First-principles data

crystal; symmetry; functional; result
La₂N₂Zn; I4/mmm, no. 139; r2SCAN; "mean Bader charge (La) 1.64 e; mean Bader charge (Zn) 0.02 e; mean Bader charge (N) -1.66 e"
As₆BaSr; Cm, no. 8; r²SCAN+rVV10; "states at the Fermi level per eV per atom of its element (Ba 5d) 0.033; states at the Fermi level per eV per atom of its element (Sr 4d) 0.031; states at the Fermi level per eV per atom of its element (As 4s) 0.006; states at the Fermi level per eV per atom of its element (As 4p) 0.061"
PdRhO4; P21/c; r2SCAN; "mean Bader basin volume (Pd) 10.9 Å³; mean Bader basin volume (Rh) 10.6 Å³; mean Bader basin volume (O) 10.2 Å³"
MnO₆SiZn₂; P2₁, no. 4; r²SCAN+U; electron effective mass 3.10 m_e
CoRhTi₆; I4/mmm, no. 139; r2SCAN; largest spin moment within a sphere 1.42 μB
AsP₂Pd₈; Cm, no. 8; r2SCAN; "mean Bader basin volume (Pd) 15.6 Å³; mean Bader basin volume (As) 16.1 Å³; mean Bader basin volume (P) 12.1 Å³"
La8Al2Sn; Immm; r2SCAN; formation energy -0.30 eV/atom
La2MgPd4As3; P-4m2; r2SCAN; "field gradient Vzz (La) -5.98 ×10²¹ V/m²; field gradient's asymmetry (La) 0.99; quadrupole coupling size (La) 29.8 MHz; highest NQR line (La) 5.71 MHz; field gradient Vzz (Mg) -0.25 ×10²¹ V/m²; field gradient's asymmetry (Mg) 0.00"